crystal	space group	case	functional	remark	principal ¹⁷O hyperfine value (smallest in size) [MHz]	principal ¹⁷O hyperfine value (middle in size) [MHz]	principal ¹⁷O hyperfine value (largest in size) [MHz]	core-polarization part of the isotropic ¹⁷O hyperfine coupling [MHz]
α-Al2O3	R-3c	Tc on Al's site, charge 0, spin 1, about C1 symmetry, nucleus: O with 3 Al at 1.82 to 1.96 Å and 1 Tc at 2.04 Å, 2.04 Å from the atom with the most spin	HSE06	-	1.42	2.11	-8.35	1.56
wurtzite ZnO	P63mc	Ag on Zn's site next to a vacancy of O, charge 0, spin 1/2, about Cs symmetry, nucleus: O with 4 Zn at 1.94 to 1.99 Å, 3.5 Å from the atom with the most spin, mean of 2 alike	HSE06	this charge is never the stable one	-9.02	-9.16	-22.6	3.59